First-principles data

Crystal; Symmetry; Case; Theory; Result
trigonal K₃ZrNb₂O₉; #164; Ta on the Nb site, 1 of 6 replaced; HISS; density of states within about 0.4 eV of the Fermi level 0.326 states/eV per atom
CsCo3O6; C2/m; neutral O vacancy (site 1 of 2), 30-atom cell; LDA; density of states within about 0.4 eV of the Fermi level 0.864 states/eV per atom
trigonal HfZr₃Se₆Te₂; #156; Cl on the Se site (site 2 of 6), 1 of 24 replaced; optB88-vdW; density of states within about 0.4 eV of the Fermi level 0.248 states/eV per atom
hexagonal Mg₇Ga₄; #187; neutral Ga vacancy defect (10-fold site), 33 atoms/cell; PBEsol; density of states within about 0.4 eV of the Fermi level 0.348 states/eV per atom
tetragonal Mg₂Sc₂Au₂AgZn; #115; neutral Au-on-Zn antisite, 32 atoms/cell; PBEsol; density of states within about 0.4 eV of the Fermi level 0.527 states/eV per atom
CaCu3; R-3m; Cd substituting for Ca, 1 in 8; PBEsol; density of states within about 0.4 eV of the Fermi level 0.396 states/eV per atom
monoclinic CoNi₄; #12; -; vdW-DF2; "density of states within about 0.4 eV of the Fermi level 1.521 states/eV per atom; spin polarisation near the Fermi level -65.37 %; largest spin moment on one atom 1.706 μB"
cubic TaFe; #221; neutral Fe-on-Ta antisite, 32 atoms/cell; LDA; "density of states within about 0.4 eV of the Fermi level 0.894 states/eV per atom; spin polarisation near the Fermi level 41.86 %; net spin moment of the cell 17.16 μB; largest spin moment on one atom 2.679 μB"
Ti2GeN; R-3m; Si substituting for Ge, 1 in 7; TM; density of states within about 0.4 eV of the Fermi level 0.668 states/eV per atom
trigonal MnHfAs₂; #164; -; r2SCAN; "density of states within about 0.4 eV of the Fermi level 0.328 states/eV per atom; spin polarisation near the Fermi level 2.48 %; largest spin moment on one atom 4.124 μB"
tetragonal RhPdIn₂; #123; neutral Pd-on-Rh antisite, 32 atoms/cell; r²SCAN+SOC; density of states within about 0.4 eV of the Fermi level 0.426 states/eV per atom
orthorhombic Mo₂Ir₃B₅; #44; neutral B vacancy defect (site 1 of 3), 50 atoms/cell; PBEsol; density of states within about 0.4 eV of the Fermi level 0.373 states/eV per atom